Computed values

Mg4S2SeTe (space group Cm) by DFT-r2SCAN => lowest q = 0 optical phonon frequency ν_opt (minus sign if imaginary) 53.36 1/cm, ε_∞ (isotropic average) 4.258, long-wavelength index of refraction (isotropic average) 2.063
In₂SbSe (space group P4/mmm), constrained to the In₂SbTe lattice by PET-OMAD-S (machine-learned potential) (remark: without LO-TO splitting) => ω_max(Γ) 128 1/cm
Sn₃Ge₂Si₃ (space group P3m1) by r²SCAN+rVV10 => formation energy 0.2 eV per atom
YLa₃S₈ (space group P1) by DFT-r2SCAN => m_e* 0.54 m0
half-Heusler SnRhTa, +1.5% (001) biaxial strain by DFT-HSE06 => calculated electronic band gap 1.5 eV
FeTaO4 (space group I-4m2), -2.4% biaxial strain in the (001) plane by DFT-r2SCAN => atomic volume 12 Å³/atom
scheelite-type CaMoO4 (space group I41/a), +1% biaxial strain in the (110) plane by HSE06+BSE => binding energy of the lowest zero-momentum exciton 1.378 eV, lowest bright exciton energy 3.797 eV, refractive index at λ = 589 nm from the Bethe–Salpeter equation 2.101 [observed: unstrained CaMoO4 (powellite, I41/a): refractive index = 1.97 (at 589 nm, single listed index)]
AlLa₂SrO (space group P4/mmm) by DFT-r2SCAN => formation energy -1.4 eV per atom